Simulation summary

According to HSE06+D3, a 2D form of monoclinic Sn2SSe3 (space group Cm) (2 ML) has a theoretical E_g of 1.53 eV.
At the r2SCAN level, a neutral vacant oxygen site in orthorhombic AuLaOS (space group Cmme) (32-atom supercell) (remark: doubtful: the moment doesn't fit the electron count, so bands are partly filled on this k-mesh) shows a net μ_spin per cell of 0.673 μ_B and a highest spin magnetic moment among all atomic sites of 0.036 μ_B.
At the optPBE-vdW level, orthorhombic Zr3CAs (space group Cmcm) shows a DOS within ~0.4 eV of E_F of 0.448 states/eV per atom.
At the vdW-DF-cx level, a 2D form of trigonal PtLaI (space group P-3m1) (thickness 1 layer) shows a valence band maximum below the vacuum level of 4.99 eV.